DFT results

We ran DFT-PBEsol on AuLiTi (I4mm) (same cell size and shape as TiPdAu) and found that its magnetic moment per atom is 0.22 μ_B/atom.
We ran DFT-r2SCAN on TbRu2GeC (Cmcm) and found that its magnetic moment per atom is 1.22 μ_B/atom.
When As₃Ir₄MnNd₂ (P4̄m2) is calculated with PBEsol+SOC, the magnetic moment per atom is 0.86 μ_B/atom.
When Co₃CuPt₂ (C2/m) (-2.25% (001) biaxial strain) is calculated with DFT-r2SCAN, the magnetic moment per atom is 1.04 μ_B/atom.
When C₄CrTiV₂ (R3m) (same cell size and shape as ZrV₂CrC₄) is calculated with EV93, the magnetic moment per atom is 0.22 μ_B/atom.
We ran DFT (LDA) on NiPt₇ (Fm3̄m) (ferromagnetic configuration) and found that its magnetic moment per atom is 0.20 μ_B/atom.
We ran DFT-PBEsol on FeNTi₂ (P6₃/mmc) and found that its magnetic moment per atom is 0.14 μ_B/atom.
When NbVI6 (P-31m) (+0.75% uniaxial strain along [11-20]) is calculated with r2SCAN+D3(BJ), the magnetic moment per atom is 0.25 μ_B/atom.
When LaCrCl2F4 (I4/mmm) is calculated with PBEsol+SOC, the magnetic moment per atom is 0.37 μ_B/atom.
When B₂MgMn₂ (I4/mmm) is calculated with LDA (VWN), the magnetic moment per atom is 0.16 μ_B/atom.
When CrPRu (Pnma) (external pressure of 2.5 GPa) is calculated with LMBJ, the magnetic moment per atom is 0.00 μ_B/atom.
When post-perovskite Fe2O3 (Cmcm) is calculated with DFT-r2SCAN, the magnetic moment per atom is 1.98 μ_B/atom. Experimentally, Fe2O3 (maghemite (γ)) has a saturation moment per atom of 0.472 μB (0 K).